DFT results

| Compound | Symmetry | Case | Method | Remark | Result |
|---|---|---|---|---|---|
| BiFeO<sub>3</sub> | R3m | - | hybrid DFT (HSE06) | - | calculated band gap 2.7 eV |
| CsBH<sub>2</sub>F<sub>2</sub> | Imm2 | - | DFT (LDA) | - | volume 15 Å³/atom |
| MnCoAl<sub>2</sub> | P4/mmm | using the MnCoZn<sub>2</sub> cell parameters | hybrid DFT (HSE06) | - | magnetic moment 1.3 μB/atom |
| EuCo<sub>4</sub>As<sub>3</sub> | P4/mmm | - | DFT-PBEsol | without LO-TO splitting | highest zone-center phonon 319 cm-1 |
| HfZrVSe<sub>6</sub> | P312 | - | r2SCAN+rVV10 | - | magnetic moment 0.1 μB/atom |
| YGa<sub>2</sub> | Cmcm | - | DFT-PBEsol | - | density of states within about 0.2 eV of the Fermi level 0.466 states/eV per atom |
| ScY2Ga2N5 | Imm2 | - | DFT (r2SCAN) | - | bulk modulus 142 GPa |
| SrAu<sub>2</sub>Ga<sub>2</sub> | P4/nmm | - | DFT (r2SCAN) | - | density 9.649 g/cm³; mean distance to the nearest neighbour 2.766 Å; lattice constant a 4.514 Å; lattice constant c 10.49 Å; mean distance from the Ga site to its first shell of neighbours 2.617 Å |
| Pb7Se3Te4 | R-3m | R-3m order with 29% unlike pairs | vdW-DF-C09 | doubtful: it includes the strain energy of another functional's geometry | energy relative to the R3m order -0.029 meV/atom |
| Cd<sub>2</sub>SnSiAs<sub>4</sub> | I-42m | - | DFT (r2SCAN) | - | formation energy -0.2 eV/atom |
| Sc<sub>2</sub>Fe<sub>2</sub>CoAl | C2/m | (100) biaxial strain, ε = +2% | DFT (r2SCAN) | - | density of states within about 0.2 eV of the Fermi level 0.629 states/eV per atom; spin polarisation near the Fermi level -9.56 %; largest spin moment on one atom 2.223 μB |
| Mg<sub>3</sub>LuSc<sub>2</sub>N<sub>3</sub>O<sub>3</sub> | C2/m | - | AM05 | - | hole mass (harmonic mean over directions) 0.256 m_e |